| Compound | Case | Method | Remark | Interatomic distance between bonded S and H atoms [Å] | S–Si bond length to the surface [Å] | Height relative to the topmost heavy atom of the surface before adsorption [Å] |
|---|---|---|---|---|---|---|
| bare (11-20) face of 4H-SiC | S atom (in SH; bonded to H, and to Si of the surface) of reacted H2S (split into SH (on Si) and H (on C)), adsorbate coverage of 0.93 per nm² | r2SCAN+rVV10 | other products may be lower | 1.35 | 2.14 | 2.0 |